Calculated properties

[PET-MAD-S 1.6 (machine-learned potential)] Ba2Zn4AlGaSn2 [Amm2] (remark: without LO-TO splitting): highest optical phonon frequency at Γ = 253 cm^-1
[SevenNet-0 (machine-learned potential)] In-Cu-Sn compound InCu₂Sn₄ [R-3m] (remark: without LO-TO splitting): highest optical phonon frequency at Γ = 134 cm^-1
[HSE] Ca2Cu2Sn [Cmmm] (remark: without LO-TO splitting): highest optical phonon frequency at Γ = 185 cm^-1
[GGA-PBEsol] Nb3Mn2Pd [P4/mmm] (remark: without LO-TO splitting): highest optical phonon frequency at Γ = 282 cm^-1
[rVV10] CaMgAsCl [R-3m], at 6 GPa (remark: without LO-TO splitting): highest optical phonon frequency at Γ = 308 cm^-1
[r²SCAN] In₂AlBAs₄ [Amm2], at 2 GPa (remark: without LO-TO splitting): highest optical phonon frequency at Γ = 538 cm^-1
[GGA-PBEsol] GaBAs2 [P3m1], +1.2% biaxial strain in the (0001) plane (remark: without LO-TO splitting): highest optical phonon frequency at Γ = 621 cm^-1
[DFT-LDA] aluminum selenide AlSe [R-3m], on the lattice of AlTe (remark: without LO-TO splitting): highest optical phonon frequency at Γ = 423 cm^-1
[GGA-PBEsol] Mg2ScSn [P4/mmm], -1.2% biaxial strain in the (001) plane (remark: without LO-TO splitting): highest optical phonon frequency at Γ = 279 cm^-1
[PET-OMAD-S (machine-learned potential)] LiY4Zn2Al [R-3m] (remark: without LO-TO splitting): highest optical phonon frequency at Γ = 315 cm^-1
[SevenNet-0 (machine-learned potential)] LaBiAl2O6 [Imm2], +3% uniaxial strain along [100], other dimensions held (remark: without LO-TO splitting): highest optical phonon frequency at Γ = 698 cm^-1
[GGA-PBEsol] Al6PAs2Sb3 [P3m1], -0.75% biaxial strain in the (0001) plane (remark: without LO-TO splitting): highest optical phonon frequency at Γ = 418 cm^-1
[r²SCAN] Ba3SnO [Pm-3m], on the lattice of Sr3SnO (remark: without LO-TO splitting): highest optical phonon frequency at Γ = 251 cm^-1
[GGA-PBEsol] Mg2Cd4S3Se3 [P3m1], +2% biaxial strain in the (0001) plane (remark: without LO-TO splitting): highest optical phonon frequency at Γ = 350 cm^-1
[HSE] Pt-Al compound PtAl₅ [P-3m1], on the lattice of NiAl5 (remark: without LO-TO splitting): highest optical phonon frequency at Γ = 397 cm^-1
[GGA-PBEsol] KSbO₂ [C2/c] (remark: without LO-TO splitting): highest optical phonon frequency at Γ = 585 cm^-1